Simulation summary

Task: estimate the revPBE result for Hf$_2$TiMoSi$_4$ (space group #47) (P = 6 GPa) (remark: doubtful).
Answer: density of electronic states g(E) within roughly 0.2 eV on either side of the Fermi level 0.569 states/eV per atom